First-principles data

Task: estimate the DD-PBE0 on r2SCAN geometries result for a-SiOₓ with x = 1.5 and one extra Al atom (+3 charge state, Fermi level at the middle of the gap, averaged over supercells using the most stable site in each) (remark: not checked against measurements; the glass is a bond-switching model).
Answer: solution energy (against a free Al atom) 2.10 eV

Q: What does transition-state theory on HSE06-D3(BJ)//r2SCAN+rVV10 give for the reaction O-H* + Hf(OtBu)4 → O-Hf(OtBu)3* + tBuOH (Hf(OtBu)4 = tetrakis(tert-butoxo)hafnium) at a full inhibitor layer of aniline (bound by aniline + OH* → C6H6N* + H2O; 4.2 per nm²) on OH-terminated amorphous HfO$_2$ (6.7 OH nm⁻²) (lateral cell area 1.19 nm², under 10 Pa of gas) (remark: not checked against measurements; a surface atom is drawn up, over an unknown barrier; an unconfirmed saddle; crowded by its periodic images; one patch of a glass that a learned potential made; with estimated vibrations)?
A: The Arrhenius activation energy of the reaction from the adsorbed state (250 °C) is 2.56 eV and the log10 of the rate constant of the reaction from the adsorbed state in s⁻¹ (250 °C) is -15.9.

Task: estimate the LAK on r2SCAN geometries result for an In atom (bonded to 5 O; 3.82 Å from the defect) at interstitial H (charge +1; as a hydroxyl; nearest metals Zn at 2.3 Å, Zn at 2.3 Å, Zn at 2.5 Å, In at 2.6 Å and Ga at 2.9 Å) in non-crystalline InGaZnO$_4$ (remark: such values missed their lab check, which had only other elements; a learned potential made the glass).
Answer: quadrupole coupling C_Q of ¹¹⁵In -184 MHz

Task: estimate the r2SCAN result for a hydrogen–aluminum defect pair (H$_\text{i}$–Al$_\text{Si}$) in alpha-quartz silica (charge 0, C1 symmetry, local vibrational mode: the only one, mainly a stretch of O-H).
Answer: share of the mode's kinetic energy (on the defect's H) 0.94, share of the mode's kinetic energy (on an O 0.98 Å from the defect's H) 0.06 and angle of the motion from the c axis (for the defect's H) 82 degrees

Q: What does PBEsol give for a supported W_6 cluster on bare GaN(10$\bar{1}$0) (lowest-energy isomer identified, without surface reaction) (remark: the same calculation in r2SCAN+rVV10 missed its lab check; a larger cell may hold a lower, longer shape)?
A: The binding energy per atom against isolated adatoms (positive if bound) is 1.71 eV, the energy per atom relative to the bulk metal is 2.51 eV, the binding energy per atom against free atoms (positive if bound) is 6.63 eV and the energy to split into adsorbed clusters of 3 and 3 atoms is 3.91 eV.

Task: estimate the r2SCAN result for substitutional N on the O site in amorphous In-Zn-O (In:Zn = 2:1) (charge q = 0, N bound to two Zn atoms at 1.89 and 2.02 Å and one In atom at 2.09 Å) (remark: a learned potential made the glass).
Answer: Bader charge of that N -1.09 e

Task: estimate the transition-state theory on r2SCAN+rVV10 result for the reaction N-H* + HfCl4 → N-HfCl3* + HCl on amorphous Si$_3$N$_4$ with 4.3 NH$_2$ and 4.3 NH per 100 Å² of surface (lateral cell area 1.16 nm², under 10 Pa of gas) (remark: this method missed its lab check on sticking probabilities; its edge-sharing tetrahedra may be unusually reactive; one patch of a glass that a learned potential made; the slab has a lower form).
Answer: log10 of the net rate per site in s⁻¹, ignoring competing reactions (150 °C) 2.4, log10 of the net rate per site in s⁻¹, ignoring competing reactions (250 °C) 4.0, log10 of the net rate per site in s⁻¹, ignoring competing reactions (350 °C) 4.1 and log10 of the net rate per site in s⁻¹, ignoring competing reactions (450 °C) 4.0

Task: estimate the ωB97M-V//r2SCAN+rVV10 result for Pt(MeCp)Me3 adsorbed on hydroxylated monoclinic ZrO2(-111), with 4.5 bridging OH per nm² (intact molecule, surface coverage 0.75 nm^-2) (remark: not checked against measurements).
Answer: adsorption energy (negative if bound) -1.00 eV